Calculations on In2ZnSiN4 in Pm with WC yield a calculated direct gap E$_{g}$,dir of 0.358 eV.
Calculations on ScYO$_{3}$ in R$\bar{3}$, #148 with SCAN yield a calculated direct gap E$_{g}$,dir of 5.137 eV.
With DFT-HSE06, we obtain for Li$_{2}$TlGaS$_{4}$ in I$\bar{4}$, #82 a calculated direct gap E$_{g}$,dir of 2.822 eV.
Calculations on Pb$_{2}$CdSn$_{2}$S$_{5}$ in R$\bar{3}$m, #166 with r²SCANh+SOC yield a calculated direct gap E$_{g}$,dir of 0.554 eV.
With RS-DDH, we obtain for Rb$_{2}$K$_{3}$AgO$_{2}$Te in Pmm2, #25 a calculated direct gap E$_{g}$,dir of 3.724 eV.
With DFT-HSE06, we obtain for SnO in P213 a calculated direct gap E$_{g}$,dir of 2.896 eV. In experiments on SnO (P4/nmm), the smallest direct gap is 2.27 eV.
Calculations on NiAs-type MgS in P63/mmc with r²SCAN+SOC yield a calculated direct gap E$_{g}$,dir of 4.432 eV.
With vdW-DF3-opt2, we obtain for Sr$_{2}$SCl$_{2}$ in R$\bar{3}$m, #166 (on the lattice of Sr2SBr2) a calculated direct gap E$_{g}$,dir of 4.004 eV.
Calculations on Li7O2I3 in I4/mmm (on the lattice of Li7O2Br3) with DD-r²SCANH yield a calculated direct gap E$_{g}$,dir of 6.556 eV.
Calculations on La$_{2}$SeO$_{5}$ in Aem2, #39 (at 2 GPa) with PBEsol+D3(BJ) yield a calculated direct gap E$_{g}$,dir of 3.555 eV.
With DFT-r2SCAN, we obtain for CaPbWO$_{6}$ in P312, #149 a calculated direct gap E$_{g}$,dir of 2.152 eV.
With r²SCANh, we obtain for ordered Ba$_{0.5}$Ca$_{0.5}$F$_{2}$ in I4$_{1}$/amd, #141 (on the lattice of SrCaF4) a calculated direct gap E$_{g}$,dir of 9.028 eV.
Calculations on Na2Sc2SeTe3 in C2 (on the lattice of Na2Ga2SeTe3) with optPBE-vdW yield a calculated direct gap E$_{g}$,dir of 2.074 eV.
With DFT-r2SCAN, we obtain for AgZn$_{2}$AlS$_{4}$ in I$\bar{4}$2m, #121 a calculated direct gap E$_{g}$,dir of 2.423 eV.
Calculations on Ga3AlP2As2 in R3m (+3% biaxial strain in the (11-20) plane, other dimensions held) with DD-r²SCANH yield a calculated direct gap E$_{g}$,dir of 1.566 eV.
Calculations on LiBaScP$_{2}$ in I$\bar{4}$m2, #119 with DFT-HSE06 yield a calculated direct gap E$_{g}$,dir of 1.698 eV and a m$_{h}$* (harmonic average over directions) of 0.634 mₑ.